rhombohedral iron iridium silicide Fe3IrSi4 (R3, #146) by PET-OMat-S (machine-learned potential) => bulk modulus 201 GPa
rhombohedral Ca2NCl (R-3m, #166) by DFT (LDA) (remark: doubtful) => hole mass (harmonic mean over directions) 2.325 m_e
rhombohedral niobium bismuth oxide NbBi6O12 (R-3, #148) by DFT-HSE06 => calculated band gap 0.0 eV
monoclinic SnMg5S5Se (Pm, #6) by DFT-PBEsol => formation energy -1.2 eV/atom